binary-encounter-Bethe (BEB) theory on G0W0 levels//ωB97X-D3(BJ) run on gaseous SiF(NMe2), name: (dimethylamido)fluorosilicon (remark: not checked against measurements) finished: σ_ion (total, electron impact, 70 eV) = 12.3 Å², σ_ion (total, electron impact, 100 eV) = 12.1 Å², σ_ion (total, electron impact, 200 eV) = 9.77 Å², σ_ion (total, electron impact, 500 eV) = 5.81 Å², σ_ion (total, electron impact, 1000 eV) = 3.54 Å²
hybrid DFT (HSE06) run on monoclinic HfO2 (P21/c), Sr on Hf's site next to interstitial F, in its lowest form at each charge (remark: not checked against measurements) finished: minimum principal component of the elastic dipole tensor, charge state -3, Fermi level at the valence band maximum (positive for expansion) = 17.8 eV, P2 (principal elastic dipole components ordered P1 ≤ P2 ≤ P3, positive = expansive), q = -3, EF = E_VBM = 19.2 eV, P1 in the -3 charge state for EF = Ev (elastic dipole principal values ordered P1 ≥ P2 ≥ P3, positive for dilatation of the crystal) = 30.5 eV
DFT (PBEsol) run on Q³ α-cristobalite SiO₂(101) surface (4.9 SiOH nm⁻²), band of the C-H stretch of CH2 bonded to C and N (the higher in wavenumber of 2 such; one mode per cell) at the reacting site after the step O-H* + SiMe3(NEt2) → O-SiMe2(NEt2)* + CH4, simulation cell of 1.6 nm² (remark: such values missed their lab check in r2SCAN+rVV10; the product may have lower forms) finished: ω_harm = 2980 cm⁻¹
DFT (PBEsol) run on clean Mo(110) surface, band of the bend of SiH bonded to three Mo (the higher in wavenumber of 2 such; one mode per cell) at the reacting site before the step SiH3* → SiH2* + H* (earlier: SiH4 dissociates at its bond to H), simulation cell of 1.1 nm² (remark: such values missed their lab check in r2SCAN+rVV10) finished: ω_harm = 616 cm⁻¹
r2SCAN on HSE06 geometries run on beta-Ga₂O₃, substitutional Li on the Ga site, charge 0, spin 1, on the Ga site with 4 O at a mean 1.84 Å, about C1 symmetry, nucleus: O with 1 Li at 1.97 Å and 2 Ga at 2.02 Å, with the most spin finished: ¹⁷O quadrupole coupling constant = -13.2 MHz, integrated spin magnetization in the atom's Voronoi volume = 0.848 electrons
r2SCAN+rVV10 run on polar Pca2₁ phase of ZrO₂ with 6.25 cat.% Y and 3.12 cat.% W, zero stress, one Zr₂₉Y₂WO₆₄ SQS supercell, coherent switching, oxygen moving across the cation planes, Pbcm pathway finished: mean anion travel with respect to the cation sublattice = 0.704 Å, effective charge of an anion over its travel = -2.02 e
LAK on r2SCAN geometries run on a-InGaZnO (In:Ga:Zn = 1:3:6), O atom (bonded to 3 Ga; 3.17 Å from the defect) at an O vacancy holding one H (charge -1; as H on metal; the missing O was bonded to 1 Ga and 3 Zn; nearest metals Zn at 1.7 Å, Ga at 1.8 Å, Zn at 2.1 Å, Zn at 2.1 Å and Ga at 3.4 Å) (remark: such values missed their lab check; a learned potential made the glass; it may ionize in a larger cell; metals trap two of the electrons, and in HSE06 such forms are almost never as stable as charge +1) finished: C_Q(¹⁷O) = 4.46 MHz
rev-vdW-DF2 run on CHCCH(CH)O* → CHCHO* + CHC* on Rh(100) finished: stretched C–C distance of the dissociating bond in the transition state = 1.94 Å, magnitude of the imaginary frequency at the transition state in the rigid-slab approximation = 609 cm⁻¹, net Bader charge on the adsorbate in the activated complex = -0.90 e, ZPE(TS) − ZPE(reactant state) = -0.08 eV